Computed values

[DFT-PBEsol] CdMg₄SSe₄ (space group I4̄m2, #119): static dielectric constant = 7.8
[DFT-r2SCAN] PbHg₂MgTe₃S (space group P1, #1): formation energy = -0.46 eV per atom
[DFT-HSE06] SrNi₃ZnAl (space group P2/m, #10): volume = 15.9 Å³ per atom
[DFT-HSE06] HfNbAg (space group P4/nmm, #129): volume = 19.0 Å³ per atom